Calculated properties

Calculations on the etch step (*N)2SiF2 + PF3(g) → (*N)SiF3 + *N(PF2) (PF3 breaking the Si-N back bond; once the site has reacted with 1 HF; the site also has a dative bond to *NH2) on β-Si3N4(0001) with 6.0 NH2 and 6.0 NH per nm² (1.50 nm² cell) with r2SCAN+rVV10 (remark: other bonds change too; charges from the smooth valence density) yield a Σq_Bader (gas-derived atoms, products adsorbed) of -0.26 e. With CCSD(T)//ωB97X-D3(BJ), we obtain for the gas-phase dissociative electron attachment e⁻ + Ge(GeH3)Cl3 → Ge(GeH3)Cl2 + Cl⁻ (remark: not checked against measurements) a reaction threshold energy from thermochemistry at 0 K of 0.37 eV. Calculations on the band of the C-H stretch of CH3 bonded to N (one mode per cell) at the reacting site after the step O-H* + Hf(NMe2)4 → O-Hf(NMe2)3* + HNMe2 on 4H-SiC(0001) slab with one OH adsorbed on every first-layer Si atom (cell covering 1.0 square nanometres) with rev-vdW-DF2 (remark: an idealized termination; the product may have lower forms) yield a mean internuclear distance r of the bonds taking part in the stretch of 1.095 angstrom. With HSE06 on r2SCAN geometries, we obtain for a Zn atom (bonded to 4 O; 2.90 Å from the defect) at interstitial H (charge +1; as a hydroxyl; nearest metals Zn at 2.4 Å, Zn at 2.6 Å, Zn at 2.6 Å, Zn at 2.8 Å and Zn at 2.9 Å) in amorphous In-Zn-O with In:Zn = 1:5 (remark: such values missed their lab check; a learned potential made the glass; includes a lasting rearrangement of the glass) a nuclear quadrupole coupling constant C_Q of ⁶⁷Zn of 35.5 MHz. Calculations on the reaction Si-O + H2S → Si-SH + H-O of one molecule with one Si-O bond in methylated silica glass (SiCOH) with equal numbers of methyl groups and Si atoms (simulation cell Si22C22O33H66) (TS, one typical site with d(Si–O) = 1.62 Å and ∠Si–O–Si = 148° before reaction, attacked Si bound to 3 O + 1 C, leaving O to 2 Si) with r2SCAN+rVV10 (remark: the glass is a bond-switching model) yield a Bader charge on the attacked Si atom of 3.00 e, a net Bader charge on the departing O of -1.53 e, a QTAIM charge of the molecule's S atom of -0.60 e and a net Bader charge on the transferring H of 0.68 e. With rev-vdW-DF2, we obtain for the band of the O-H stretch of hydrogen-bonded OH bonded to Si (the higher in wavenumber of 2 such; one mode per cell) at the reacting site before the step Ge-O-H* + HfCl4 → Ge-O-HfCl3* + HCl (earlier: GeCl4 binds at O-H and loses Cl as HCl, then H2O replaces the grafted group's Cl with OH, releasing HCl (three times)) on SiO2(101) (α-cristobalite, 4.9 single silanols/nm²) (cell covering 1.6 square nanometres) (remark: such values missed their lab check in r2SCAN+rVV10) a harmonic vibrational wavenumber ν̃ of 3468 cm⁻¹. With HSE06, we obtain for Ga_As defect close to the pseudomorphic In0.5Ga0.5As-on-InP(001) interface (6.7 Å into In0.5Ga0.5As from interface 1, local environment 2 Ga + 2 In) (remark: one site in one model; shallow levels aren't counted) a q(EF = E_VBM), In0.5Ga0.5As of 0.00 e and a stable charge state for the Fermi level at the In0.5Ga0.5As conduction band minimum of -1 e. With LAK on r2SCAN geometries, we obtain for AlAs (F-43m) with Si on 1.56% of the Al sites (3.4×10²⁰ cm⁻³) (periodic array of neutral dopants, at the undoped r2SCAN lattice, no spin-orbit coupling) (remark: the same calculation in HSE06 missed its lab check) a calculated Δ(EC − EV) on doping for the host-like band edges of -0.024 eV. Calculations on C_B–Al_B in h-BN (at the measured lattice, charge 0, spin 1/2, about C1 symmetry, nucleus: N with 1 C at 1.43 Å and 2 B at 1.45 to 1.49 Å, 1.43 Å from the atom with the most spin) with HSE06 yield a spin-up minus spin-down p occupation in the atom's PAW sphere of -0.007 electrons. With rev-vdW-DF2, we obtain for the reaction Co(iPr-amd)2(g) + 9/10 (CH3)3CNH2(g) → Co(s) + 9/10 CH3C(CH2)NH2(g) + 39/10 CH3CH2CH3(g) + 6/5 CHCNH2(g) + 14/5 HCN(g) (iPr-amd: N,N'-diisopropylacetamidinate) (remark: this method missed its lab check, putting depositions too far uphill) a ΔE_rxn (electronic) of 5.62 eV, a Gibbs reaction energy at 200 °C, all gases at 1 bar each of -0.62 eV, a Gibbs reaction energy at 300 °C, all gases at 1 bar each of -1.80 eV and a Gibbs reaction energy at 400 °C, all gases at 1 bar each of -2.97 eV. Calculations on a surface Ga atom (bonded to 2 As, and to 2 O of the adsorbate; 0.3 Å below the adsorbate-free surface's top heavy atom) beside intact adsorbed RuO4 on pristine GaAs(110) (adsorbate coverage of 0.74 per nm²) with HSE06 ΔSCF on r2SCAN+rVV10 geometries (remark: its lab check passed, but had no case like this; partly dissociated, with a bond stretched by over 18%; its calibration, in a metal, may not carry over; a bond of the surface opens) yield a Ga 2p3/2 binding energy (referenced to the vacuum level of the adsorbate-free surface, calibrated to one measured line) of 1121.84 eV. Calculations on F_i–P_N in wurtzite GaN (space group P63mc) (overall spin moment 0 μB when the defect charge is +1, 1 μB when it is 0) with r2SCAN (remark: one charge is never the lowest (negative U); one vibration describes it poorly; from an extrapolated curve; such barriers missed their lab check, and real ones can be far lower) yield a Marcus activation energy for electron capture by the defect in charge state +1 of 0.02 eV and an activation barrier for capture of a hole at charge 0, Marcus model of 0.06 eV.